Calculations on Sc₄InSe₆ (space group Cmcm, orthorhombic) with HSE06 hybrid DFT yield a calculated band gap of 0.00 eV.

With r2SCAN meta-GGA, we obtain for AgBi2NbO6 (space group P21/c) a formation energy of -1.68 eV per atom.

Calculations on Ba₃Ga₂Sn₄ (space group C2/m, monoclinic) with r2SCAN meta-GGA yield a mean Bader basin volume (Ba) of 30.0 Å³, a mean Bader basin volume (Ga) of 23.8 Å³ and a mean Bader basin volume (Sn) of 38.4 Å³.

Calculations on MnPuF₆ (space group Fm-3m, cubic) with r2SCAN+U yield a site moments (Mn) of 4.19 μB and a site moments (Pu) of 3.65 μB.

Calculations on KC4O3SF9 (space group P-1) with r2SCAN+rVV10 yield an electron mass (at 19° from [1−10]) of 1.9 m_e, an electron mass (at 22° from a) of 2.5 m_e and an electron mass (at 5° from the normal to the ab plane) of 6.0 m_e.

With r2SCAN+rVV10, we obtain for La6AsS5 (space group C2/m) (remark: metallic, and in good metals electrons carry most of the heat) a bulk over shear modulus of 1.90, a longitudinal sound speed of 5.02 km/s, a transverse sound speed of 2.79 km/s, a mean sound speed of 3.11 km/s, a Debye temperature of 313 K and a minimum lattice thermal conductivity of 0.67 W/(m K).

Calculations on CuAu₃ (space group I4/mmm, tetragonal) with r2SCAN meta-GGA yield an absorption of a small sphere in water (400 to 700 nm) of 30 μm²/μm³ and an absorption of a small sphere in water (700 to 1350 nm) of 1.2 μm²/μm³.

With r2SCAN meta-GGA, we obtain for YMg₃Au₂ (space group Pmc2₁, orthorhombic) a states at Fermi level with spin-orbit coupling of 0.45 per eV per atom.